formula, space group, method, result
Lu2ScB3O9, "C2/c, #15", r2SCAN meta-GGA, theoretical band gap 4.76 eV
"Si: silicon with 2 B added and 3 Si removed, in charge state −2, structure c65a17", -, PBEsol, energy from the start -0.38 eV